First-principles data

At the r2SCAN with HSE06 band edges level, TiNi3 on Si(111) (remark: this method failed its lab check) shows an n-type Schottky barrier height of 0.56 eV and a p-type Schottky barrier height of 0.56 eV.
At the r2SCAN+rVV10 level, Pb(001) deposited on Re-terminated ReB₂(0001) (rhenium diboride structure) shows a separation work of 2.29 J m-2, a W_adh (upper limit 2 × metal surface energy) of 0.93 J m-2, a contact angle θ of 0 degrees and a film–substrate separation of 2.43 Å.
According to r2SCAN+rVV10, W(110) deposited on Si₂N₂O(010) (sinoite structure) (remark: this method failed its lab check) has a separation work of 2.77 J m-2, a W_adh (upper limit 2 × metal surface energy) of 2.77 J m-2 and a contact angle θ of 107 degrees.
According to r2SCAN+rVV10, Fm-3m ScB12(100) on Im-3m Li(100) has an ideal work of separation (W_sep) of 3.18 J m-2, a shortest film–substrate distance of 1.96 Å and a Φ(ScB₁₂) − Φ(Li) of 2.01 eV.
At the r2SCAN+rVV10 level, monolayer α-In2Se3 (tetrahedral In down) on ZrC(100) shows an energy per unit area to separate the interface into unrelaxed slabs of 0.419 J m-2, a vertical separation d_z at the interface of 3.159 Å, a contact work function of 4.053 eV and a VL shift on addition of the two-dimensional layer of 1.460 eV.
According to HSE06 + spin-orbit coupling, ZnO/Cd0.25Zn0.75O on In0.3125Ga0.6875N(0001) has a band offset CBM(Cd₀.₂₅Zn₀.₇₅O) − CBM(ZnO) of -0.479 eV, a calculated band gap E_g of ZnO of 2.476 eV and a calculated band gap E_g of Cd₀.₂₅Zn₀.₇₅O of 1.896 eV.
At the r2SCAN+rVV10 level, bcc Cs(111) deposited on hexagonal Na₃P(0001) shows a shortest film–substrate distance of 3.58 Å and an interface dipole potential step ΔV of 0.38 eV.
At the r2SCAN with hybrid band edges level, amorphous Ta0.9Nb0.1O2.14N0.24 on monolayer WSe2 (remark: a learned potential made the glass; this method failed its lab check) shows a conduction band discontinuity (Ta₀.₉Nb₀.₁O₂.₁₄N₀.₂₄ relative to WSe₂) of 0.077 eV and a valence band discontinuity (hole barrier) of 2.743 eV.
According to r2SCAN+rVV10, Pm-3m LaAlO3(110) on Fd-3m La2Zr2O7(110) has an ideal work of separation (W_sep) of 1.37 J m-2, a shortest film–substrate distance of 1.85 Å and an interface dipole potential step ΔV of 0.65 eV.
According to r2SCAN+rVV10, tetragonal FePt(001) deposited on cubic PtP₂(100) (remark: this method failed a lab check: work of separation) has an ideal work of separation (W_sep) of 3.53 J m-2.
At the r2SCAN+rVV10 level, ferroelectric orthorhombic ZrO₂(110) deposited on cubic CoSi₂(110) (remark: an idealized interface; this method failed its lab check) shows a relaxed-ion inverse interface capacitance of 0.9 m²/F and a static EOT adder with relaxed ions of 0.3 Å.
At the DFT (r2SCAN) level, a crystalline HfTiC₂ gate on amorphous Al₂O₃ (remark: a learned potential made the glass) shows a Φ_m of the separated electrode of 4.152 eV and a work per unit area to separate the interface without relaxation of 1.453 J m-2.
According to r2SCAN+rVV10, hcp Er(0001) deposited on cubic NiAl(111) has an ideal work of separation (W_sep) of 3.72 J m-2, a shortest film–substrate distance of 2.47 Å and a Φ(Er) − Φ(NiAl) of -1.03 eV.
According to r2SCAN+rVV10, orthorhombic Co₂Si(001) deposited on cubic RuSi(100) has a shortest film–substrate distance of 2.12 Å and an interface dipole potential step ΔV of -0.01 eV.
At the r2SCAN+rVV10 with HSE06 band edges level, tetragonal Sr₂ZnN₂(110)/hexagonal BeO(101̄0) shows a band offset VBM(Sr₂ZnN₂) − VBM(BeO) of 3.48 eV and a band offset CBM(Sr₂ZnN₂) − CBM(BeO) of -4.49 eV.
At the r2SCAN+rVV10 level, cubic DyH₂(111) deposited on trigonal SrZn₂P₂(0001) (remark: this method failed a lab check: work of separation) shows an ideal work of separation (W_sep) of 1.03 J m-2.
At the r2SCAN+rVV10 level, tetragonal TaAs(103) deposited on monoclinic Bi₂In₄S₉(100) (remark: this method failed a lab check: work of separation) shows an ideal work of separation (W_sep) of 0.46 J m-2.
According to DFT (r2SCAN), the O-terminated diamond(110)/PdSn₃ interface has a specific interface energy γ_i of 1.01 J m-2.
At the r2SCAN with hybrid band edges level, amorphous B0.9Sc0.1O1.5 on GaN (remark: a learned potential made the glass; this method failed a lab check: barrier for electrons) shows a conduction band discontinuity (B₀.₉Sc₀.₁O₁.₅ relative to GaN) of 4.536 eV.
According to r2SCAN+rVV10, monoclinic Ta₂O₅(100) deposited on 1L-MoS₂ (remark: an idealized interface; this method failed its lab check) has a relaxed-ion inverse interface capacitance of 8.5 m²/F and a static EOT adder with relaxed ions of 2.9 Å.
According to r2SCAN+rVV10, TiAl(101) deposited on Hf-terminated SrHfO₃(010) (orthorhombic perovskite structure) (remark: this method failed a lab check: a work of adhesion's change between two substrates) has a separation work of 1.56 J m-2, a W_adh (upper limit 2 × metal surface energy) of 1.56 J m-2 and a contact angle θ of 104 degrees.
According to r2SCAN+rVV10, fluorite CaF₂(111) deposited on tetragonal TiAl(001) (remark: an idealized interface; this method failed its lab check) has a frozen-ion inverse interfacial capacitance of -1.5 m²/F and an interface contribution to EOT (frozen ions) of -0.5 Å.
According to DFT (r2SCAN), Sc5Si3 on Si(110), with segregated Ga has a specific interface energy γ_i of 0.55 J m-2.
According to r2SCAN+rVV10 with HSE06 band edges, P6/mmm NbB2(10-11) on P4mm BaTiO3(100) (remark: this method failed a lab check: a barrier's change between two metals on one substrate) has an n-type Schottky barrier height of 0.27 eV and a p-type Schottky barrier height of 3.01 eV.